Simulation summary

Compound  Case  Functional  Remark  Result
H-terminated Si(110) (one H per surface Si atom)  etch step (*Si)(*SiH)2SiH + MeOH(g) → (*Si)(*SiH)2Si(OCH3) + H2(g) (MeOH replacing H), A_cell = 1.25 nm²  transition-state theory on r2SCAN+rVV10  this method missed its lab check on barriers  log₁₀[r(1 Torr, 25 °C)/s⁻¹] for reaction from the gas phase (r per free site) -19.2; log₁₀[r(1 Torr, 250 °C)/s⁻¹] for reaction from the gas phase (r per free site) -10.2; log₁₀[r(1 Torr, 600 °C)/s⁻¹] for reaction from the gas phase (r per free site) -5.2; log10 of the rate constant in s⁻¹ for reaction from the adsorbed state at 25 °C -12.4; log10 of the rate constant in s⁻¹ for reaction from the adsorbed state at 250 °C -2.2
amorphous SiO2 with 1.4 free OH per nm²  etch step (*O)3SiF + HF(g) → (*O)2SiF2 + *OH (HF breaking the Si-O back bond, with a neighbouring group of the surface as the proton's relay), at the Si that starts bonded to F at 1.58, O at 1.63, O at 1.63 and O at 1.65 Å, whose 1.63 Å bond breaks, 1.45 nm² cell  transition-state theory on rev-vdW-DF2//r2SCAN+rVV10  r2SCAN+rVV10 missed its lab check on barriers; one patch of a glass that a learned potential made; one site of one small amorphous model; other bonds change too; the surface is metastable, as it has a lower form  log₁₀[r(1 Torr, 25 °C)/s⁻¹] for reaction from the gas phase (r per free site) -16.0; log₁₀[r(1 Torr, 250 °C)/s⁻¹] for reaction from the gas phase (r per free site) -7.7; log₁₀[r(1 Torr, 600 °C)/s⁻¹] for reaction from the gas phase (r per free site) -3.3; log10 of the rate constant in s⁻¹ for reaction from the adsorbed state at 25 °C -12.9; log10 of the rate constant in s⁻¹ for reaction from the adsorbed state at 250 °C -2.0; log10 of the rate constant in s⁻¹ for reaction from the adsorbed state at 600 °C 3.8